Simulation summary

Crystal  Case  Theory  Remark  Result
monoclinic (P21/c) Hf0.5Zr0.5O2 with Pb on 9.38% of the cation sites and compensating vacancies on 4.69% of the O sites  stress-free, one quasi-random Zr15Hf14Pb3O61 cell  LDA  not checked against measurements  E − E_Pca2_1 -2.2 meV per formula unit
[Ga(C4H5NO2)(OH)(H2O)4]²⁺(aq)  octahedral, singlet, ligand bound by 1 carbonyl O, protonated at amide N; ligand, in any protonation state: succinimidate  B3LYP-D4/C-PCM with 12 explicit outer waters  -  mean bond length from Ga to the ligand's carbonyl O 2.091 Å; average gallium–hydroxide bond distance 1.897 Å; mean Ga–O(water) bond distance 2.019 Å; number of H-bonds donated to outer-shell waters 9; number of HOH···solute hydrogen bonds from the outer waters 3